Calculated properties

O-vacancy defect in low-density a-InGaZnO4 (5.53 g cm⁻³), independent structural model 6 with 168 atoms | HSE06 (relaxed in HSE06) + transition-state theory with r2SCAN prefactors (remark: a learned potential made the glass; not checked against measurements) | log10 of the defect diffusion coefficient in cm²/s at 100 °C, with the Fermi level at the CBM and trapping at charge 0: -22.5 | log10 of the defect diffusion coefficient in cm²/s at 200 °C, with the Fermi level at the CBM and trapping at charge 0: -18.0 | log10 of the defect diffusion coefficient in cm²/s at 300 °C, with the Fermi level at the CBM and trapping at charge 0: -15.1 | log10 of the defect diffusion coefficient in cm²/s at 400 °C, with the Fermi level at the CBM and trapping at charge 0: -13.1
oxygen vacancy in amorphous In–Zn–O (In:Zn = 1:2), independent structural model 5 with 156 atoms | r2SCAN + transition-state theory (remark: a learned potential made the glass; not checked against measurements) | base-10 logarithm of the defect diffusivity in cm²/s at 100 °C in the +2 charge state: -15.3 | base-10 logarithm of the defect diffusivity in cm²/s at 200 °C in the +2 charge state: -12.4 | base-10 logarithm of the defect diffusivity in cm²/s at 300 °C in the +2 charge state: -10.6 | base-10 logarithm of the defect diffusivity in cm²/s at 400 °C in the +2 charge state: -9.3
an O vacancy in amorphous In-Ga oxide (In:Ga = 2:1), 180-atom sample no. 3 | HSE06 + transition-state theory with r2SCAN prefactors (remark: a learned potential made the glass; not checked against measurements) | base-10 logarithm of the defect diffusivity in cm²/s at 100 °C in the +2 charge state: -17.4 | base-10 logarithm of the defect diffusivity in cm²/s at 200 °C in the +2 charge state: -13.7 | base-10 logarithm of the defect diffusivity in cm²/s at 300 °C in the +2 charge state: -11.3 | base-10 logarithm of the defect diffusivity in cm²/s at 400 °C in the +2 charge state: -9.6
oxygen vacancy in amorphous In–Ga–O (In:Ga = 1:2), independent structural model 4 with 180 atoms | HISS + transition-state theory with r2SCAN prefactors (remark: a learned potential made the glass; not checked against measurements; corrected for the glass's own relaxation) | log10 of the defect diffusion coefficient in cm²/s at 100 °C, with the Fermi level at the CBM and trapping at charge 0: -26.6 | log10 of the defect diffusion coefficient in cm²/s at 200 °C, with the Fermi level at the CBM and trapping at charge 0: -21.0 | log10 of the defect diffusion coefficient in cm²/s at 300 °C, with the Fermi level at the CBM and trapping at charge 0: -17.4 | log10 of the defect diffusion coefficient in cm²/s at 400 °C, with the Fermi level at the CBM and trapping at charge 0: -14.8